How well do first-principles methods describe GdSBr (P21/c)?

### Density
| source | value | notes |
|---|---|---|
| lab | 5.62 g/cm³ | monoclinic, X-ray density |
| r2SCAN | 5.56 g/cm³ | calculated |
| r²SCAN+rVV10 | 5.68 g/cm³ | calculated |
| r²SCAN+D3 | 5.68 g/cm³ | calculated |